Simulation summary

trigonal NaCaBiF6 (space group No. 143), wavelength: 355, thickness: 2000, diameter: 80, bias: 5, gap: HSE06, bands: semilocal, hole mobility: 0.5; a photodiode's simulation (drift-diffusion from r²SCAN and HSE06, with an input set by hand) (remark: with an input set by hand); QE at 355 nm: 0.00 %; bandwidth-efficiency product: 0.00 GHz
rhombohedral Ba3Y4O9 (space group No. 146), wavelength: 355, thickness: 2000, diameter: 50, bias: 3, gap: HSE06, bands: semilocal; a photodiode's simulation (drift-diffusion, with HSE06's gap and AMSET on r²SCAN's bands); QE at 355 nm: 0.00 %; bandwidth-efficiency product: 0.00 GHz